DFT results

With ωB97M-V/SMD//B3LYP-D4 with 12 explicit outer waters, we obtain for the water-solvated [Ca(HO2)(OH)(H2O)5] complex (pentagonal bipyramidal, singlet, ligand bound by 1 OH, protonated at coordinated O; ligand, in any protonation state: peroxide) a total intrinsic atomic orbital charge on the outer waters of -0.03 e.